DFT results

Calculations on COOH adsorbed on Ru(10-15) precovered with 1.8 (Cp) per nm² (1.69 nm² cell) with rev-vdW-DF2 yield a minimum adsorbate–surface O–Ru distance of 2.13 angstrom, a minimum adsorbate–surface C–Ru distance of 2.03 angstrom, a length of the longest O-C bond within the adsorbed species of 1.35 angstrom and an internal O-H bond length of the adsorbate of 0.99 angstrom.